GGA-PBEsol predicts that monoclinic ordered Cd₀.₅Zn₀.₅WO₄ (space group P2) (under uniaxial strain of +3% in the [010] direction, other dimensions fixed) has a m_e* of 1.60 m_e.
r²SCAN+rVV10 gives GeBi3SbTe7 (space group P3m1) (+2.4% biaxial strain in the (0001) plane) a m_e* of 0.14 m_e.